With r²SCAN, we obtain for MgHf3N4 (Pm-3m) (face: (5 1 1)) a share of the equilibrium shape on {511} of 0.0 %.